{"formula": "(201) Sr3Zn4Al2 surface", "sg": "C2/m", "xc": "GGA-PBEsol", "γ_surf [J/m2]": 0.81}
{"formula": "LaAlGe (lanthanum aluminum germanide)", "sg": "I4_1md", "case": "(105) face", "xc": "r²SCAN", "γ_surf [J/m2]": 1.03}
{"formula": "NiV2O6 (nickel metavanadate)", "sg": "P4_2/mnm", "case": "(111) face", "xc": "r2SCAN+U", "remark": "perhaps lowered by a distortion", "γ_surf [J/m2]": 0.51}
{"formula": "(010) K2Zn3SiAs4 surface", "sg": "C222", "xc": "r²SCAN", "γ_surf [J/m2]": 0.28}